Computed values

An O atom (bonded to 1 Ga and 3 Zn; 2.85 Å from the defect) at an O vacancy holding one H (charge +1; as H on metal; the missing O was bonded to 1 Ga and 3 Zn; nearest metals Ga at 1.8 Å, Zn at 2.0 Å, Zn at 2.3 Å, Zn at 3.1 Å and Ga at 3.4 Å) in amorphous ternary oxide containing gallium and zinc in a mole ratio of 1 to 2 was studied in r2SCAN (remark: not checked against measurements; a learned potential made the glass; includes a lasting rearrangement of the glass; without the cell's charged background, about 0.2 eV higher per unit of positive charge; with the core hole its sign may differ), where its initial-state O 1s binding energy relative to the average for oxygen in the defect-free film equals 0.33 eV and its initial-state ΔBE(O 1s) vs. the same atom without the defect equals -0.11 eV.